an Ir2MgO6(001) slab in P42/mnm (13.9 Å slab) was studied in MACE-MPA-0 (machine-learned potential), where its surface energy γ equals 1.67 J/m².
an Ir2SrGe2(100) slab in I4/mmm (4.2 Å slab) was studied in HISS, where its work function Φ equals 4.18 eV.
Cs3FrH4O4 in P1 was studied in r2SCAN, where its Voigt–Reuss–Hill shear modulus equals 10.66 GPa, its VRH Young's modulus equals 27.37 GPa, its formation energy referenced to the Cmc21 phases of FrHO and CsHO equals 1.025 meV/atom, its Poisson's ratio (Hill) equals 0.284, its longitudinal wave speed cL in a polycrystal equals 2.647 km s⁻¹ and its isotropic aggregate VS equals 1.454 km s⁻¹.
Within r2SCAN, a GeSiCSn(010) slab in Pmm2 (16.9 Å slab) is found to have a work function Φ of 4.59 eV.